Calculated properties

Calculations on NaSrB₅O₉ (P1) with r2SCAN+rVV10 yield a density of 2.57 g/cm³, an energy above competing phases of 92 meV/atom and a cohesive energy of 6.45 eV/atom. With r2SCAN, we obtain for HfCu₂ (P6/mmm) a density of 11.44 g/cm³, a cohesive energy of 4.86 eV/atom and a states at Fermi level of 0.41 per eV per atom. Calculations on LaBi₂O₄Cl (P4/mmm) with r2SCAN yield a density of 7.62 g/cm³, an energy above competing phases of -38 meV/atom and a cohesive energy of 4.82 eV/atom. With PBEsol, we obtain for CaTiOF₄ (Cc) a density of 3.04 g/cm³. With r2SCAN, we obtain for PtInSn (F4̄3m) a density of 10.72 g/cm³, an energy above competing phases of -26 meV/atom, a cohesive energy of 4.34 eV/atom and a states at Fermi level of 0.30 per eV per atom. Calculations on hexagonal Ge₂Sb₂Te₅ (P3̄m1) with r2SCAN+D4 yield a density of 6.31 g/cm³ and an energy above competing phases of 24 meV/atom. Measurements on Ge2Sb2Te5 (P-3m1) find a density of 6.35 g/cm³ (trigonal, single crystal, X-ray density). Calculations on Zr(SCN)2S (C2/m) with r2SCAN+rVV10 yield a density of 2.23 g/cm³ and a cohesive energy of 5.42 eV/atom. With r2SCAN+rVV10, we obtain for KCo₂P₂ (I4/mmm) a density of 4.23 g/cm³, an energy above competing phases of -74 meV/atom, a cohesive energy of 4.18 eV/atom and a states at Fermi level of 0.32 per eV per atom.